TiCrCoNiSb2 (R3m) (superlattice, 2/2 stacking) was studied in DFT-PBEsol, where its theoretical energy gap equals 0.00 eV.
Within rSCAN, TaNb5N6 (tantalum niobium nitride) (P-62m) (remark: doubtful: it includes the strain energy of another functional's geometry) is found to have an E_form of -1.36 eV per atom.
A sheet of gallium monotelluride (two monolayers stacked with a 180° twist, tellurium over hollow sites) was studied in PBE+D3(BJ), where its cell length a equals 4.083 Å, its mean NN distance equals 2.562 Å, its geometric thickness (center to center of the outermost atoms) equals 13.21 Å and its center-to-center interlayer distance equals 8.210 Å.
Within optB88-vdW, a sheet of InGaO2 (indium gallium oxide) (2L, θ = 180°, O atop O) (remark: doubtful) is found to have a VBM depth below vacuum of 7.66 eV.